* MnNi4Si5Ge [Cm]: hybrid DFT (HSE06) calculated band gap 0.00 eV
* MoAl, (100) film, about 8 Å thick, with Si for the outermost Al: DFT (PBEsol) density of states within about 0.2 eV of the Fermi level 0.762 states/eV per atom